Simulation summary

the gas-phase dissociative electron attachment e⁻ + CoFCl(tmeda) → CoCl(tmeda) + F⁻ (tmeda: tetramethylethylenediamine) was studied in PBE0-D3(BJ)//ωB97X-D3(BJ) (remark: not checked against measurements), where its 0 K thermochemical threshold energy equals 1.90 eV.
the gas-phase dissociative electron attachment e⁻ + V(tBu)Cl3 → V(tBu)Cl2 + Cl⁻ was studied in PBE0-D3(BJ)//ωB97X-D3(BJ) (remark: not checked against measurements), where its 0 K thermochemical threshold energy equals -0.09 eV.
the gas-phase dissociative electron attachment e⁻ + SiCl3(iPr-amd) → SiCl3⁻ + iPr-amd (iPr-amd: N,N'-diisopropylacetamidinato) was studied in ωB97M-V//ωB97X-D3(BJ) (remark: not checked against measurements), where its 0 K thermochemical threshold energy equals 1.34 eV.
Within B2GP-PLYP-D3(BJ)//ωB97X-D3(BJ), electron ionization of gaseous Cr(C2H4)(CO)5 with neutral loss of Cr(C2H4)(CO)4 to leave CO⁺ and 2 free electrons (remark: not checked against measurements) is found to have a 0 K thermochemical threshold energy of 15.64 eV.
the gas-phase dissociative electron attachment e⁻ + Hf(NHtBu)(OMe)3 → Hf(OMe)3⁻ + NHtBu was studied in B2GP-PLYP-D3(BJ)//ωB97X-D3(BJ) (remark: not checked against measurements), where its 0 K thermochemical threshold energy equals 4.01 eV.
the gas-phase dissociative ionization e⁻ + RhCp(NCMe) → RhCp + MeCN⁺ + 2 e⁻ (NCMe: acetonitrile) was studied in PBE0-D3(BJ)//ωB97X-D3(BJ) (remark: not checked against measurements), where its 0 K thermochemical threshold energy equals 13.37 eV.
Within ωB97M-V//ωB97X-D3(BJ), the gas-phase ion-pair formation e⁻ + InCl2(SMe) → InCl2⁻ + SMe⁺ (rearranged) + e⁻ (remark: not checked against measurements) is found to have a 0 K thermochemical threshold energy of 7.35 eV.
Within ωB97M-V//ωB97X-D3(BJ), the gas-phase dissociative electron attachment e⁻ + Fe(CO)4(PF3) → Fe(CO)3(PF3)⁻ + CO (remark: not checked against measurements; the double hybrid and the other functionals disagree) is found to have a 0 K thermochemical threshold energy of -0.82 eV.
Within CCSD(T)//ωB97X-D3(BJ), the gas-phase dissociative electron attachment e⁻ + Al(EtCp)Me2 → AlMe2⁻ + EtCp (remark: not checked against measurements) is found to have a 0 K thermochemical threshold energy of 2.42 eV.
the gas-phase dissociative ionization e⁻ + NbF4(OiPr) → NbF3(OiPr) + F⁺ + 2 e⁻ was studied in ωB97M-V//ωB97X-D3(BJ) (remark: not checked against measurements), where its 0 K thermochemical threshold energy equals 22.78 eV.
the gas-phase ion-pair formation e⁻ + ZrF3(NMe2) → ZrF3⁻ + NMe2⁺ (rearranged) + e⁻ was studied in ωB97M-V//ωB97X-D3(BJ) (remark: not checked against measurements), where its 0 K thermochemical threshold energy equals 8.59 eV.
the gas-phase dissociative ionization e⁻ + SiCl3(iPr-amd) → SiCl3⁺ + iPr-amd + 2 e⁻ (iPr-amd: N,N'-diisopropylacetamidinato) was studied in ωB97M-V//ωB97X-D3(BJ) (remark: not checked against measurements), where its 0 K thermochemical threshold energy equals 12.12 eV.
Within r²SCAN-D4//ωB97X-D3(BJ), the gas-phase ion-pair formation e⁻ + GaMe2(NMe2) → GaMe2⁻ + NMe2⁺ (rearranged) + e⁻ (remark: not checked against measurements) is found to have a 0 K thermochemical threshold energy of 8.29 eV.
Within B2GP-PLYP-D3(BJ)//ωB97X-D3(BJ), gas-phase electron-impact dipolar dissociation of ScCl3(C4H8O) to ScCl3⁻ + C4H8O⁺ + e⁻ (thf: tetrahydrofuran) (remark: not checked against measurements) is found to have a 0 K thermochemical threshold energy of 9.32 eV.
the gas-phase dissociative ionization e⁻ + Ir(NMe2)2 → Ir(NMe2) + NMe2⁺ (rearranged) + 2 e⁻ was studied in CCSD(T)//ωB97X-D3(BJ) (remark: not checked against measurements), where its 0 K thermochemical threshold energy equals 9.34 eV.
Within CCSD(T)//ωB97X-D3(BJ), the gas-phase dissociative electron attachment e⁻ + SbCl3(OMe2) → SbCl2(OMe2) + Cl⁻ (remark: not checked against measurements) is found to have a 0 K thermochemical threshold energy of -0.10 eV.
dissociative electron attachment to gas-phase WOCl4(THF) yielding WOCl4⁻ and tetrahydrofuran (thf: tetrahydrofuran) was studied in r²SCAN-D4//ωB97X-D3(BJ) (remark: not checked against measurements), where its 0 K thermochemical threshold energy equals -2.53 eV.
Within B2GP-PLYP-D3(BJ)//ωB97X-D3(BJ), the gas-phase dissociative ionization e⁻ + Si(GeH3)(NMe2)3 → Si(NMe2)3 + GeH3⁺ + 2 e⁻ (remark: not checked against measurements) is found to have a 0 K thermochemical threshold energy of 11.17 eV.
Within PBE0-D3(BJ)//ωB97X-D3(BJ), the gas-phase dissociative electron attachment e⁻ + Pd(OH)(dmap) → Pd(dmap)⁻ (rearranged) + OH (dmap: 1-dimethylamino-2-propoxo) (remark: not checked against measurements) is found to have a 0 K thermochemical threshold energy of 2.14 eV.
the gas-phase dissociative ionization e⁻ + Zr(NHtBu)(OMe)3 → Zr(NHtBu)(OMe)2 + OCH3⁺ (rearranged) + 2 e⁻ was studied in ωB97M-V//ωB97X-D3(BJ) (remark: not checked against measurements), where its 0 K thermochemical threshold energy equals 12.01 eV.
Within PBE0-D3(BJ)//ωB97X-D3(BJ), the gas-phase dissociative ionization e⁻ + PCl2(hmds) → PCl(hmds) + Cl⁺ + 2 e⁻ (hmds: bis(trimethylsilyl)amido) (remark: not checked against measurements) is found to have a 0 K thermochemical threshold energy of 16.32 eV.
the gas-phase dissociative electron attachment e⁻ + V(NtBu)H3 → V(NtBu)H2 + H⁻ was studied in ωB97M-V//ωB97X-D3(BJ) (remark: not checked against measurements; unsure, as CCSD(T) disagrees; the double hybrid and the other functionals disagree), where its 0 K thermochemical threshold energy equals 1.45 eV.
Cl⁻ formation from gaseous MoCl5(NiPr2) by electron-induced ion-pair dissociation, leaving MoCl4(NiPr2)⁺ was studied in r²SCAN-D4//ωB97X-D3(BJ) (remark: not checked against measurements), where its 0 K thermochemical threshold energy equals 5.45 eV.
Within CCSD(T)//ωB97X-D3(BJ), the gas-phase dissociative ionization e⁻ + BCl2(dmae) → BCl(dmae)⁺ + Cl + 2 e⁻ (dmae: 2-dimethylaminoethoxo) (remark: not checked against measurements) is found to have a 0 K thermochemical threshold energy of 9.43 eV.